First-principles data

We ran optB88-vdW//r²SCAN+rVV10 on the reaction Hf(NEtMe)4 → C12H31HfN4* + H* (by C-H scission; Hf(NEtMe)4 = tetrakis(ethylmethylamido)hafnium) at a full inhibitor layer of butanal (bound by butanal → C4H7O* + ½ H2; 4.0 per nm²) on bare W(110) (1.48 nm² cell) (remark: not checked against measurements) and found that its reaction energy (from the separated reactants to the adsorbed products) is 0.78 eV.

We ran HSE06-D3(BJ)//r²SCAN+rVV10 on the reaction O-H* + Hf(MeCp)2Me(OMe) → O-Hf(MeCp)2Me* + MeOH (Hf(MeCp)2Me(OMe) = methoxo(methyl)bis(methylcyclopentadienyl)hafnium) at a full inhibitor layer of (dimethylamino)trimethylsilane (bound by SiMe3(NMe2) + H* → SiC3H9* + C2H7N; 2.8 per nm²) on amorphous SiO2 with 4.1 OH per nm² (1.45 nm² cell) (remark: not checked against measurements; one patch of a glass that a learned potential made; the slab has a lower form) and found that its reaction energy (from the separated reactants to the separated products) is 1.58 eV.

We ran r²SCAN+rVV10//rev-vdW-DF2 on the reaction Ru(C2H5)Cp(CO)* → RuCp(CO)* + C2H5* on Ru(0001) (remark: this method puts whole depositions too far uphill) and found that its reaction energy (each species adsorbed separately) is -0.65 eV.

When the reaction Si-H + H2O → Si-OH + H2 of one molecule with one Si-H bond in amorphous hydrogenated silicon carbide (a-SiC:H) containing 42 at.% hydrogen (Si<sub>40</sub>C<sub>44</sub>H<sub>60</sub> model) (one site selected for low final-state energy, d(Si–H) = 1.49 Å, attacked Si with 1 H and 3 C neighbors, leaving H with 1 Si) is calculated with r²SCAN+rVV10 (remark: this method missed its lab check on reaction energies; the glass is a bond-switching model), the reaction energy (from the free gas and the empty glass, with the by-product removed to the gas, negative if favourable) is -1.06 eV.

We ran RPBE//r²SCAN+rVV10 on the reaction C6H13S* → C6H12 + SH* at a full inhibitor layer of hexanethiol (bound by HexSH → C6H13S* + ½ H2; 6.1 per nm²) on bare copper(111) (1.48 nm² supercell) (remark: r2SCAN+rVV10 missed its lab check on layers' densities and losses) and found that its reaction energy (to the separated products) is -0.57 eV.

When the elementary step CH<sub>3</sub>OH* + Cl* ⟶ CH<sub>3</sub>O* + HCl* on Cl-precovered Ir(111) at 7.8 Cl per nm² (surface cell area 1.03 nm²) is calculated with RPBE//rev-vdW-DF2 (remark: not checked against measurements; the layer rearranges into a higher form than its reference, and a lower one may exist; the search may have missed a lower arrangement of the layer), the reaction energy (each species adsorbed separately) is 0.51 eV.

When the reaction Ni(CH2CHCH2)(Cp)* → Ni(CH2CHCH)(Cp)* + H* on Ni/Si-terminated NiSi(111) is calculated with rev-vdW-DF2 (remark: this method puts whole depositions too far uphill), the reaction energy (each species adsorbed separately) is -1.60 eV.

We ran PBE0-D3(BJ) on r²SCAN+rVV10 geometries on the reaction Si-H + H2 → Si-H + H2 of one molecule with one Si-H bond in hydrogenated amorphous silicon nitride (a-SiN:H, 20 at.% H, Si<sub>44</sub>N<sub>62</sub>H<sub>26</sub> supercell) (one typical 1.48 Å Si–H bond, bonded neighbours: 1 H and 3 N for the target Si, 1 Si for the outgoing H) (remark: the same calculation in r2SCAN+rVV10 missed its lab check on reaction energies; the glass is a bond-switching model; an exchange, so it measures only a rearrangement of the glass) and found that its reaction energy (from the free gas and the empty glass, with the by-product removed to the gas, negative if favourable) is 0.00 eV.

When the reaction SiHCl* → SiCl* + H* on Ni(111) is calculated with r²SCAN+rVV10//rev-vdW-DF2 (remark: not checked against measurements), the reaction energy (each species adsorbed separately) is -0.61 eV.

When the reaction CHCHCHCO* → CCHCHCO* + H* on Rh(111) is calculated with RPBE//rev-vdW-DF2 (remark: not checked against measurements), the reaction energy (each species adsorbed separately) is -0.27 eV.

We ran RPBE//rev-vdW-DF2 on the reaction Ta(CH<sub>3</sub>O)* → Ta* + CH<sub>3</sub>O* on Si-terminated TaSi<sub>2</sub>(10-12) (remark: this method puts whole depositions too far uphill) and found that its reaction energy (each species adsorbed separately) is 1.40 eV.

We ran RPBE//r²SCAN+rVV10 on the reaction Mo(CO)6 → Mo(CO)5* + CO* (dissociative adsorption) on adsorbate-free Mo(110) (1.12 nm² surface cell) (remark: not checked against measurements) and found that its reaction energy (from the separated reactants to the product) is -2.46 eV and its reaction energy (from the separated reactants to the product, at the best site found) is -2.81 eV.

We ran RPBE//rev-vdW-DF2 on MoO(NH)(OH)Cl* dissociation to Mo(NH)(OH)Cl* and O* on the Mo/N termination of β-Mo<sub>2</sub>N(001) (remark: this method puts whole depositions too far uphill) and found that its reaction energy (each species adsorbed separately) is 1.05 eV.

When loss of one Br atom from adsorbed SiBrI to the surface, forming SiI* and Br*, on Si-terminated NbSi<sub>2</sub>(10-12) is calculated with optB88-vdW//rev-vdW-DF2 (remark: not checked against measurements; a pose with a barely broken bond is lower), the reaction energy (each species adsorbed separately) is -0.87 eV.

When the surface step WOCl<sub>4</sub>* + Si* ⟶ WOCl<sub>3</sub>* + SiCl* on tetragonal WSi<sub>2</sub>(112) terminated by Si is calculated with optB88-vdW//rev-vdW-DF2 (remark: this method puts whole depositions too far uphill; the surface itself rearranges), the reaction energy (each species adsorbed separately) is -0.58 eV.

When the reaction Si-CH3 + HF → Si-F + CH4 of one molecule with one Si-CH3 bond in hydrogenated amorphous silicon carbonitride (SiCN:H) with 39% H (modelled as Si36N22C28H54) (at one 1.87 Å bond picked as typical, with the attacked Si bonded to 1 H and 3 C, and the leaving C to 3 H and 1 Si at angles of 105°, 113° and 114° to the bond) is calculated with r²SCAN+rVV10 (remark: this method missed its lab check on reaction energies; the glass is a bond-switching model), the reaction energy (from the free gas and the empty glass, with the by-product removed to the gas, negative if favourable) is -1.66 eV.